Calculated properties

Y2Ni4AlGe3 in P-4m2 by r²SCAN → electronic DOS in a window of about ±0.2 eV centered on the Fermi energy 0.582 states/eV per atom